DFT results

Task: estimate the HSE03 result for CuFeBr2I2 (space group P1) (-1% biaxial strain in the (001) plane).
Answer: conduction-band effective mass 6.77 mₑ

Q: What does WC give for Na2SnCl6 (space group Fm-3m)?
A: The conduction-band effective mass is 0.37 mₑ.

Q: What does r2SCAN give for SiO2 (space group Cc) (shear strain of +4.5% between the [010] and [001] directions) (remark: doubtful: the cell isn't fully relaxed)?
A: The conduction-band effective mass is 0.55 mₑ.
In the lab, SiO2 (amorphous) shows an electron mass of 0.5 m_e (film, tunnelling effective mass, thermally grown thin oxide, Fowler-Nordheim tunnelling).

Q: What does r2SCAN give for tetragonal ZrO2 (shear strain of +2.25% between the [001] and [110] directions)?
A: The conduction-band effective mass is 0.83 mₑ.